Simulation summary

Calculations on monoclinic ScTa₅C₆ (No. 12) with r²SCAN yield a plasma frequency of 5.67 eV, an rms electron group velocity at EF of 7.45 ×10⁵ m/s, a figure of merit ρ0λ of 12.0 ×10⁻¹⁶ Ω m², an ωp,min of 5.19 eV, a Drude plasma energy (maximum over directions) of 6.27 eV and a resistivity scaling figure of merit ρλ for the best axis of 10.0 ×10⁻¹⁶ Ω m².
Calculations on orthorhombic CaAu₂ (No. 74) with r²SCAN yield a plasma frequency of 5.22 eV, an rms electron group velocity at EF of 8.75 ×10⁵ m/s, a figure of merit ρ0λ of 16.4 ×10⁻¹⁶ Ω m², an ωp,min of 4.50 eV, a Drude plasma energy (maximum over directions) of 5.85 eV and a resistivity scaling figure of merit ρλ for the best axis of 13.0 ×10⁻¹⁶ Ω m².
With r²SCAN, we obtain for hexagonal TaRu₃ (No. 187) a plasma frequency of 6.17 eV, an rms electron group velocity at EF of 4.78 ×10⁵ m/s, a figure of merit ρ0λ of 7.04 ×10⁻¹⁶ Ω m², an ωp,min of 4.23 eV, a Drude plasma energy (maximum over directions) of 6.94 eV and a resistivity scaling figure of merit ρλ for the best axis of 5.84 ×10⁻¹⁶ Ω m².
Calculations on tetragonal Y₂Pd₃AuGe₄ (No. 115) with r²SCAN yield a plasma frequency of 5.18 eV, an rms electron group velocity at EF of 7.17 ×10⁵ m/s, a figure of merit ρ0λ of 13.7 ×10⁻¹⁶ Ω m², an ωp,min of 4.73 eV, a Drude plasma energy (maximum over directions) of 5.38 eV and a resistivity scaling figure of merit ρλ for the best axis of 12.6 ×10⁻¹⁶ Ω m².
Calculations on monoclinic RhIn₈Bi₂ (No. 8) with r²SCAN yield a plasma frequency of 4.20 eV, an rms electron group velocity at EF of 6.30 ×10⁵ m/s, a figure of merit ρ0λ of 19.3 ×10⁻¹⁶ Ω m², an ωp,min of 3.27 eV, a Drude plasma energy (maximum over directions) of 5.05 eV and a resistivity scaling figure of merit ρλ for the best axis of 14.7 ×10⁻¹⁶ Ω m².
Calculations on monoclinic Ba₁₂Pd₅Pt (No. 12) with r2SCAN+rVV10 yield a plasma frequency of 2.16 eV, an rms electron group velocity at EF of 4.29 ×10⁵ m/s, a figure of merit ρ0λ of 46.4 ×10⁻¹⁶ Ω m², an ωp,min of 2.13 eV, a Drude plasma energy (maximum over directions) of 2.20 eV and a resistivity scaling figure of merit ρλ for the best axis of 42.6 ×10⁻¹⁶ Ω m².
Calculations on tetragonal MnCo₂GaC (No. 123) with r²SCAN yield a plasma frequency of 1.82 eV, an rms electron group velocity at EF of 1.89 ×10⁵ m/s, a figure of merit ρ0λ of 32.1 ×10⁻¹⁶ Ω m², an ωp,min of 1.61 eV, a Drude plasma energy (maximum over directions) of 2.18 eV and a resistivity scaling figure of merit ρλ for the best axis of 23.5 ×10⁻¹⁶ Ω m².
With r²SCAN, we obtain for Cu2HfGe (Cmcm) a plasma frequency of 3.43 eV, an rms electron group velocity at EF of 4.58 ×10⁵ m/s, a figure of merit ρ0λ of 21.1 ×10⁻¹⁶ Ω m², an ωp,min of 2.93 eV, a Drude plasma energy (maximum over directions) of 3.84 eV and a resistivity scaling figure of merit ρλ for the best axis of 17.8 ×10⁻¹⁶ Ω m².
With r²SCAN, we obtain for monoclinic TiFePt₃ (No. 15) a plasma frequency of 3.83 eV, an rms electron group velocity at EF of 3.55 ×10⁵ m/s, a figure of merit ρ0λ of 13.7 ×10⁻¹⁶ Ω m², an ωp,min of 2.78 eV, a Drude plasma energy (maximum over directions) of 4.55 eV and a resistivity scaling figure of merit ρλ for the best axis of 10.9 ×10⁻¹⁶ Ω m².
With r²SCAN, we obtain for monoclinic Ti₂Nb₄C₃Sb₃ (No. 15) a plasma frequency of 3.56 eV, an rms electron group velocity at EF of 4.96 ×10⁵ m/s, a figure of merit ρ0λ of 20.9 ×10⁻¹⁶ Ω m², an ωp,min of 3.42 eV, a Drude plasma energy (maximum over directions) of 3.74 eV and a resistivity scaling figure of merit ρλ for the best axis of 19.4 ×10⁻¹⁶ Ω m².
With r²SCAN, we obtain for orthorhombic PdPtGa (No. 62) a plasma frequency of 4.63 eV, an rms electron group velocity at EF of 5.98 ×10⁵ m/s, a figure of merit ρ0λ of 14.8 ×10⁻¹⁶ Ω m², an ωp,min of 3.02 eV, a Drude plasma energy (maximum over directions) of 5.70 eV and a resistivity scaling figure of merit ρλ for the best axis of 11.3 ×10⁻¹⁶ Ω m².
Calculations on tetragonal RhPd₁₅Cu₄ (No. 123) with r²SCAN yield a plasma frequency of 5.17 eV, an rms electron group velocity at EF of 3.73 ×10⁵ m/s, a figure of merit ρ0λ of 8.82 ×10⁻¹⁶ Ω m², an ωp,min of 4.71 eV, a Drude plasma energy (maximum over directions) of 5.39 eV and a resistivity scaling figure of merit ρλ for the best axis of 8.03 ×10⁻¹⁶ Ω m².
Calculations on orthorhombic LaAuGa (No. 62) with r²SCAN yield a plasma frequency of 3.21 eV, an rms electron group velocity at EF of 3.28 ×10⁵ m/s, a figure of merit ρ0λ of 18.1 ×10⁻¹⁶ Ω m², an ωp,min of 3.03 eV, a Drude plasma energy (maximum over directions) of 3.32 eV and a resistivity scaling figure of merit ρλ for the best axis of 17.5 ×10⁻¹⁶ Ω m².
With r²SCAN, we obtain for Ti6SnBi (Pm-3) a plasma frequency of 2.64 eV, an rms electron group velocity at EF of 2.16 ×10⁵ m/s, a figure of merit ρ0λ of 17.9 ×10⁻¹⁶ Ω m² and a spin polarisation of the current of 25 %.
Calculations on Y8AuAs3Te4 (R-3m) with r2SCAN+rVV10 yield a plasma frequency of 2.09 eV, an rms electron group velocity at EF of 3.13 ×10⁵ m/s, a figure of merit ρ0λ of 41.8 ×10⁻¹⁶ Ω m², an ωp,min of 2.08 eV, a Drude plasma energy (maximum over directions) of 2.10 eV and a resistivity scaling figure of merit ρλ for the best axis of 40.7 ×10⁻¹⁶ Ω m².
With r²SCAN, we obtain for hexagonal TiMnC (No. 189) a plasma frequency of 2.37 eV, an rms electron group velocity at EF of 2.80 ×10⁵ m/s, a figure of merit ρ0λ of 25.1 ×10⁻¹⁶ Ω m², an ωp,min of 1.73 eV, a Drude plasma energy (maximum over directions) of 3.30 eV and a resistivity scaling figure of merit ρλ for the best axis of 12.2 ×10⁻¹⁶ Ω m².
With r²SCAN, we obtain for Zr4Co3In16 (P4/mmm) a plasma frequency of 3.04 eV, an rms electron group velocity at EF of 4.25 ×10⁵ m/s, a figure of merit ρ0λ of 23.7 ×10⁻¹⁶ Ω m², an ωp,min of 2.41 eV, a Drude plasma energy (maximum over directions) of 3.31 eV and a resistivity scaling figure of merit ρλ for the best axis of 20.5 ×10⁻¹⁶ Ω m².
Calculations on orthorhombic Gd₂Ru₃Ge₅ (No. 72) with r²SCAN yield a plasma frequency of 1.33 eV, an rms electron group velocity at EF of 3.14 ×10⁵ m/s, a figure of merit ρ0λ of 94.8 ×10⁻¹⁶ Ω m², an ωp,min of 0.79 eV, a Drude plasma energy (maximum over directions) of 1.80 eV and a resistivity scaling figure of merit ρλ for the best axis of 57.9 ×10⁻¹⁶ Ω m².
Calculations on rhombohedral Ho₃Pt₄ (No. 148) with r²SCAN yield a plasma frequency of 2.99 eV, an rms electron group velocity at EF of 4.52 ×10⁵ m/s, a figure of merit ρ0λ of 26.8 ×10⁻¹⁶ Ω m², an ωp,min of 2.86 eV, a Drude plasma energy (maximum over directions) of 3.25 eV and a resistivity scaling figure of merit ρλ for the best axis of 23.1 ×10⁻¹⁶ Ω m².
Calculations on tetragonal SmRuSi (No. 129) with r²SCAN yield a plasma frequency of 3.33 eV, an rms electron group velocity at EF of 3.36 ×10⁵ m/s, a figure of merit ρ0λ of 16.0 ×10⁻¹⁶ Ω m², an ωp,min of 3.17 eV, a Drude plasma energy (maximum over directions) of 3.64 eV and a resistivity scaling figure of merit ρλ for the best axis of 14.8 ×10⁻¹⁶ Ω m².
With r2SCAN+rVV10, we obtain for BaSr3Pt (Cmc21) a plasma frequency of 1.24 eV, an rms electron group velocity at EF of 2.15 ×10⁵ m/s, a figure of merit ρ0λ of 75.6 ×10⁻¹⁶ Ω m², an ωp,min of 1.11 eV, a Drude plasma energy (maximum over directions) of 1.40 eV and a resistivity scaling figure of merit ρλ for the best axis of 59.2 ×10⁻¹⁶ Ω m².
With r²SCAN, we obtain for rhombohedral Ti₂MnPdSb₂ (No. 160) a plasma frequency of 1.33 eV, an rms electron group velocity at EF of 1.94 ×10⁵ m/s, a figure of merit ρ0λ of 65.4 ×10⁻¹⁶ Ω m², an ωp,min of 0.52 eV, a Drude plasma energy (maximum over directions) of 1.59 eV and a resistivity scaling figure of merit ρλ for the best axis of 48.5 ×10⁻¹⁶ Ω m².
With r²SCAN, we obtain for orthorhombic HfMn₆Al₆ (No. 44) a plasma frequency of 1.77 eV, an rms electron group velocity at EF of 2.24 ×10⁵ m/s, a figure of merit ρ0λ of 38.2 ×10⁻¹⁶ Ω m², an ωp,min of 1.50 eV, a Drude plasma energy (maximum over directions) of 2.04 eV and a resistivity scaling figure of merit ρλ for the best axis of 30.1 ×10⁻¹⁶ Ω m².
With r²SCAN, we obtain for monoclinic Sc₂Cu₂Zn₃ (No. 12) a plasma frequency of 3.74 eV, an rms electron group velocity at EF of 3.97 ×10⁵ m/s, a figure of merit ρ0λ of 15.6 ×10⁻¹⁶ Ω m², an ωp,min of 2.74 eV, a Drude plasma energy (maximum over directions) of 4.69 eV and a resistivity scaling figure of merit ρλ for the best axis of 11.3 ×10⁻¹⁶ Ω m².